Calculated properties

When a Ga atom (bonded to 4 O; 2.87 Å from the defect) at interstitial H (charge +1; as a hydroxyl; nearest metals In at 2.5 Å, Zn at 2.6 Å, In at 2.6 Å, Zn at 2.7 Å and Ga at 2.9 Å) in low-density amorphous InGaZnO4 (5.53 g/cm³) is calculated with LAK on r2SCAN geometries (remark: such values missed their lab check; a learned potential made the glass; includes a lasting rearrangement of the glass), the quadrupole coupling C_Q of ⁷¹Ga is -25.0 MHz.